isolated neutral He–Ag atom pair, lowest state found, classical two-body scattering using the repulsive portion of V(R), COM collision energy / scalar-relativistic CCSD(T) (remark: not checked against measurements) / momentum transfer cross-section σ_mt at a collision energy of 100 eV 1.57 Å² / momentum transfer cross-section σ_mt at a collision energy of 300 eV 0.803 Å² / momentum transfer cross-section σ_mt at a collision energy of 1000 eV 0.341 Å² / momentum transfer cross-section σ_mt at a collision energy of 3000 eV 0.124 Å²
isolated neutral Pd–I atom pair, lowest state found, classical two-body scattering using the repulsive portion of V(R), COM collision energy / scalar-relativistic r2SCAN (remark: not checked against measurements) / momentum transfer cross-section σ_mt at a collision energy of 100 eV 5.33 Å² / momentum transfer cross-section σ_mt at a collision energy of 300 eV 3.53 Å² / momentum transfer cross-section σ_mt at a collision energy of 1000 eV 2.00 Å² / momentum transfer cross-section σ_mt at a collision energy of 3000 eV 1.09 Å²
isolated neutral V–Br atom pair, lowest state found, classical two-body scattering using the repulsive portion of V(R), COM collision energy / scalar-relativistic r2SCAN (remark: not checked against measurements) / momentum transfer cross-section σ_mt at a collision energy of 100 eV 3.96 Å² / momentum transfer cross-section σ_mt at a collision energy of 300 eV 2.41 Å² / momentum transfer cross-section σ_mt at a collision energy of 1000 eV 1.22 Å² / momentum transfer cross-section σ_mt at a collision energy of 3000 eV 0.603 Å²
isolated neutral Na–P atom pair, lowest state found, classical two-body scattering using the repulsive portion of V(R), COM collision energy / scalar-relativistic Hartree-Fock (remark: not checked against measurements) / momentum transfer cross-section σ_mt at a collision energy of 100 eV 2.43 Å² / momentum transfer cross-section σ_mt at a collision energy of 300 eV 1.35 Å² / momentum transfer cross-section σ_mt at a collision energy of 1000 eV 0.595 Å² / momentum transfer cross-section σ_mt at a collision energy of 3000 eV 0.234 Å²
isolated neutral C–Tc atom pair, lowest state found, classical two-body scattering using the repulsive portion of V(R), COM collision energy / scalar-relativistic LDA (remark: not checked against measurements) / momentum transfer cross-section σ_mt at a collision energy of 100 eV 2.31 Å² / momentum transfer cross-section σ_mt at a collision energy of 300 eV 1.42 Å² / momentum transfer cross-section σ_mt at a collision energy of 1000 eV 0.677 Å² / momentum transfer cross-section σ_mt at a collision energy of 3000 eV 0.298 Å²
isolated neutral Tc–Ru atom pair, lowest state found, classical two-body scattering using the repulsive portion of V(R), COM collision energy / scalar-relativistic LDA (remark: not checked against measurements) / momentum transfer cross-section σ_mt at a collision energy of 100 eV 4.33 Å² / momentum transfer cross-section σ_mt at a collision energy of 300 eV 2.96 Å² / momentum transfer cross-section σ_mt at a collision energy of 1000 eV 1.77 Å² / momentum transfer cross-section σ_mt at a collision energy of 3000 eV 0.952 Å²
an isolated pair of neutral Tc and La atoms, lowest electronic state found, classical scattering by the repulsive part of the potential, by centre-of-mass energy / scalar-relativistic r2SCAN (remark: not checked against measurements) / momentum transfer cross-section σ_mt at a collision energy of 100 eV 5.00 Å² / momentum transfer cross-section σ_mt at a collision energy of 300 eV 3.41 Å² / momentum transfer cross-section σ_mt at a collision energy of 1000 eV 1.96 Å² / momentum transfer cross-section σ_mt at a collision energy of 3000 eV 1.07 Å²
an isolated pair of neutral Sc and Pt atoms, lowest electronic state found, classical scattering by the repulsive part of the potential, by centre-of-mass energy / scalar-relativistic CCSD(T) (remark: not checked against measurements) / momentum transfer cross-section σ_mt at a collision energy of 100 eV 4.15 Å²
an isolated pair of neutral Sc and Ir atoms, lowest electronic state found, classical scattering by the repulsive part of the potential, by centre-of-mass energy / scalar-relativistic r2SCAN (remark: not checked against measurements) / momentum transfer cross-section σ_mt at a collision energy of 100 eV 3.99 Å² / momentum transfer cross-section σ_mt at a collision energy of 300 eV 2.64 Å² / momentum transfer cross-section σ_mt at a collision energy of 1000 eV 1.51 Å² / momentum transfer cross-section σ_mt at a collision energy of 3000 eV 0.809 Å²
an isolated pair of neutral Ru and Te atoms, lowest electronic state found, classical scattering by the repulsive part of the potential, by centre-of-mass energy / scalar-relativistic PBE0 (remark: not checked against measurements) / momentum transfer cross-section σ_mt at a collision energy of 100 eV 5.38 Å² / momentum transfer cross-section σ_mt at a collision energy of 300 eV 3.49 Å² / momentum transfer cross-section σ_mt at a collision energy of 1000 eV 1.94 Å² / momentum transfer cross-section σ_mt at a collision energy of 3000 eV 1.06 Å²
an isolated pair of neutral Ga and Pb atoms, lowest electronic state found, classical scattering by the repulsive part of the potential, by centre-of-mass energy / scalar-relativistic PBE0 (remark: not checked against measurements) / momentum transfer cross-section σ_mt at a collision energy of 100 eV 4.85 Å² / momentum transfer cross-section σ_mt at a collision energy of 300 eV 3.17 Å² / momentum transfer cross-section σ_mt at a collision energy of 1000 eV 1.80 Å² / momentum transfer cross-section σ_mt at a collision energy of 3000 eV 0.991 Å²
isolated neutral Zn–Ru atom pair, lowest state found, classical two-body scattering using the repulsive portion of V(R), COM collision energy / scalar-relativistic MP2 (remark: not checked against measurements) / momentum transfer cross-section σ_mt at a collision energy of 100 eV 4.08 Å² / momentum transfer cross-section σ_mt at a collision energy of 300 eV 2.57 Å² / momentum transfer cross-section σ_mt at a collision energy of 1000 eV 1.42 Å² / momentum transfer cross-section σ_mt at a collision energy of 3000 eV 0.779 Å²